Calculated properties

Within r²SCAN+rVV10, a neutral N atom on Si's site in Br-passivated Si(001)-(2×1) (A = 2.36 nm² per surface cell) (remark: this method missed its lab check; includes a rearrangement of the surface; the dopant has lost some of that site's bonds) is found to have a segregation energy from layer 9 to layer 2, negative if favorable of -0.77 eV.
A neutral N atom on Ge's site in Cl-passivated Ge(001)-(2×1) (A = 1.28 nm² per surface cell) was studied in r²SCAN+rVV10 (remark: this method missed its lab check; includes a rearrangement of the surface), where its segregation energy from layer 9 to layer 2, negative if favorable equals -0.77 eV, its segregation energy from the ninth to the third atomic layer (between the dimer rows), negative if favourable equals 0.21 eV and its E_seg(9→4), inter-row site, negative = favourable equals 0.15 eV.